Computed values

With r2SCAN meta-GGA, we obtain for a neutral O vacancy defect (Vac(O)) (next to 1 Al, 1 Mn and 1 W) in Al2 Mn1 O8 W1 (No. 65) (48-atom cell, μi = μi(pure element)) an energy of formation of 3.27 eV. With MACE-MPA-0 (machine-learned potential), we obtain for a neutral Zr vacancy defect (Vac(Zr)) in Li2 Mn1 Se4 Zr1 (No. 10) (32-atom cell, μi = μi(pure element)) (remark: not the ground state) an energy of formation of 4.03 eV. Calculations on a neutral Sb-on-Si antisite (Sb(Si)) (site 2 of 2) in La5 Sb1 Si2 (No. 69) (32-atom cell, μi = μi(pure element)) with DFT (PBEsol) yield an energy of formation of -0.66 eV. With GAM, we obtain for a neutral Te vacancy defect (Vac(Te)) (site 3 of 4) in Hg1 Te4 Zn3 (No. 6) (32-atom cell, μi = μi(pure element)) (remark: doubtful: it includes the strain energy of another functional's geometry) an energy of formation of 0.76 eV. Calculations on a neutral Cd vacancy defect (Vac(Cd)) in Cd1 In2 S2 Se2 (No. 5) (35-atom cell, μi = μi(pure element)) with HSE06 hybrid DFT (remark: doubtful: it includes the strain energy of another functional's geometry) yield an energy of formation of 4.23 eV. Calculations on a neutral Si vacancy defect (Vac(Si)) (site 3 of 3) in In1 La2 Pd3 Si4 (No. 115) (30-atom cell, μi = μi(pure element)) with rMS-RPBEl (remark: doubtful: it includes the strain energy of another functional's geometry) yield an energy of formation of 1.22 eV. With DFT-LDA, we obtain for the neutral Zn self-interstitial (Znᵢ) in Ba3 Pt4 Zn7 (No. 2) (28-atom cell, μi = μi(pure element)) (remark: doubtful: it includes the strain energy of another functional's geometry) an energy of formation of 0.19 eV. Calculations on a neutral Sc-on-Pt antisite (site 1 of 2) in MgScPt4Si2 (Amm2) (24-atom cell, from the pure elements) with PET-OMat-S (machine-learned potential) yield an energy of formation of 0.96 eV. With HSE06 hybrid DFT, we obtain for a neutral Nb-on-Mo antisite (site 1 of 5) in Nb3Mo5CN7 (Pm) (32-atom cell, from the pure elements) (remark: doubtful: it includes the strain energy of another functional's geometry) an energy of formation of -1.70 eV. With DFT (PBEsol), we obtain for a neutral Zr vacancy defect (Vac(Zr)) in Pd2 Sr1 Zr1 (No. 123) (32-atom cell, μi = μi(pure element)) an energy of formation of 2.93 eV. With N12, we obtain for a neutral Ir vacancy defect (Vac(Ir)) in In9 Ir2 Sr1 (No. 191) (36-atom cell, μi = μi(pure element)) (remark: doubtful: it includes the strain energy of another functional's geometry) an energy of formation of 0.97 eV. With r²SCAN+SOC, we obtain for a neutral Si-on-Pd antisite (Si(Pd)) in Hf3 Ni1 Pd1 Si3 (No. 38) (48-atom cell, μi = μi(pure element)) (remark: doubtful: it includes the strain energy of another functional's geometry) an energy of formation of 1.37 eV. With DFT (PBEsol), we obtain for a neutral Mg-on-Co antisite (Mg(Co)) in C1 Co1 Mg1 Ni2 (No. 123) (30-atom cell, μi = μi(pure element)) an energy of formation of 1.45 eV. Calculations on a neutral Co-on-La antisite (Co(La)) in Co1 La1 Ni1 (No. 187) (24-atom cell, μi = μi(pure element)) with MACE-MPA-0 (machine-learned potential) yield an energy of formation of 3.76 eV. With WC, we obtain for a neutral Te vacancy defect (Vac(Te)) in As1 Te2 Y3 (No. 164) (54-atom cell, μi = μi(pure element)) (remark: doubtful: it includes the strain energy of another functional's geometry) an energy of formation of 3.88 eV. With rev-vdW-DF2, we obtain for a neutral Sn vacancy defect (Vac(Sn)) (site 1 of 2) in S4 Sn1 Ti1 (No. 156) (36-atom cell, μi = μi(pure element)) (remark: doubtful) an energy of formation of 5.43 eV. Calculations on a neutral Al vacancy defect (Vac(Al)) (next to 5 As) in Al5 As3 Ga1 N3 (No. 1) (24-atom cell, μi = μi(pure element)) with DFT (PBEsol) yield an energy of formation of 0.20 eV. With optB88-vdW, we obtain for the neutral O interstitial (Oᵢ) in Br2 I1 Ti1 (No. 38) (32-atom cell, μi = μi(pure element)) (remark: doubtful: it includes the strain energy of another functional's geometry) an energy of formation of -2.72 eV. With r2SCAN meta-GGA, we obtain for a neutral O interstitial in Y3Pt12Sn (P4/mmm) (32-atom cell, from the pure elements) an energy of formation of 0.59 eV. With HSE06 hybrid DFT, we obtain for a neutral O vacancy defect (Vac(O)) (site 1 of 3) in a sheet of N2 O6 Pd1 (36-atom cell, μi = μi(pure element)) an energy of formation of 0.73 eV. Calculations on a neutral Sb-on-Sr antisite (Sb(Sr)) in O6 Sb1 Sc1 Sr2 (No. 87) (30-atom cell, μi = μi(pure element)) with MS1 (remark: doubtful: it includes the strain energy of another functional's geometry) yield an energy of formation of 6.95 eV. Calculations on a neutral Al-on-Sc antisite (Al(Sc)) in Ag3 Al2 Sc1 (No. 194) (36-atom cell, μi = μi(pure element)) with HSE06 hybrid DFT (remark: doubtful: it includes the strain energy of another functional's geometry) yield an energy of formation of 1.78 eV. With vdW-DF2, we obtain for a neutral In-on-Al antisite (In(Al)) (next to 11 Al and 1 In) in Al8 In1 (No. 139) (Al-rich case, periodic cell with 27 atoms) an energy of formation of -0.08 eV. Calculations on a neutral Pt vacancy defect (Vac(Pt)) in Ge1 Pt1 Rh1 (No. 216) (24-atom cell, μi = μi(pure element)) with DFT (PBEsol) yield an energy of formation of 1.69 eV. Calculations on a neutral Ge vacancy defect (Vac(Ge)) in Ge1 Rh2 Zn1 (No. 225) (32-atom cell, μi = μi(pure element)) with r²SCAN+SOC (remark: doubtful) yield an energy of formation of 0.72 eV. With DFT-LDA, we obtain for a neutral O vacancy defect (Vac(O)) (site 3 of 3) in thallium(I) metaphosphate (No. 14) (40-atom cell, μi = μi(pure element)) (remark: doubtful: it includes the strain energy of another functional's geometry) an energy of formation of 3.91 eV. With r2SCAN meta-GGA, we obtain for a neutral C vacancy defect (Vac(C)) (site 5 of 5) in C5 Cr1 Ti3 Zr1 (No. 160) (40-atom cell, μi = μi(pure element)) an energy of formation of -1.11 eV. With HSE06 hybrid DFT, we obtain for the neutral B interstitial (Bᵢ) in Bi1 C1 La2 Mg1 (No. 123) (40-atom cell, μi = μi(pure element)) (remark: doubtful: it includes the strain energy of another functional's geometry) an energy of formation of 2.27 eV. With r2SCAN meta-GGA, we obtain for a neutral P vacancy defect (Vac(P)) (site 7 of 7) in Al7 As1 Ga1 P7 (No. 8) (32-atom cell, μi = μi(pure element)) an energy of formation of 4.14 eV. Calculations on a neutral Y-on-W antisite (Y(W)) in N3 W1 Y1 (No. 161) (40-atom cell, μi = μi(pure element)) with mBEEF (remark: doubtful: it includes the strain energy of another functional's geometry) yield an energy of formation of 2.78 eV. With r2SCAN meta-GGA, we obtain for a neutral Nb vacancy defect (Vac(Nb)) in Nb2 O7 Sr3 (No. 139) (24-atom cell, μi = μi(pure element)) an energy of formation of 5.86 eV. With r2SCAN meta-GGA, we obtain for a neutral Ag vacancy (3-fold site) in Ag5Pb2O6 (P-31m) (26-atom cell, from the pure elements) an energy of formation of 0.52 eV.